With PBEsol, we obtain for randomly distributed O interstitials in Ru (space group P63/mmc) (concentration of 6.2 per 100 host sites) a shortest distance from O to the nearest O of 2.43 Å, a shortest distance from O to the nearest Ru of 1.87 Å and a shortest distance from Ru to the nearest Ru of 2.37 Å.
Calculations on non-crystalline Mo72N18O10 (melt-quench model) with PBEsol (remark: a learned potential made the glass) yield a shortest distance from O to the nearest O of 2.38 Å, a shortest distance from O to the nearest N of 2.46 Å, a shortest distance from O to the nearest Mo of 1.94 Å, a shortest distance from N to the nearest N of 2.39 Å, a shortest distance from N to the nearest Mo of 1.94 Å and a shortest distance from Mo to the nearest Mo of 2.40 Å.
Calculations on randomly distributed O interstitials in VSi2 (space group P6222) (concentration of 3.2 per 100 host sites) with PBEsol (remark: the interstitials may not be on their most stable site) yield a shortest distance from O to the nearest O of 3.50 Å, a shortest distance from O to the nearest V of 1.95 Å, a shortest distance from O to the nearest Si of 1.75 Å, a shortest distance from V to the nearest V of 2.65 Å, a shortest distance from V to the nearest Si of 2.39 Å and a shortest distance from Si to the nearest Si of 2.34 Å.